crystal & space group & system & theory & density of states within about 0.2 eV of the Fermi level [states/eV per atom] \\
\hline
Ga2SeTe2 & R-3m & on the lattice of Sb2SeTe2 & rev-vdW-DF2 & 0.537 \\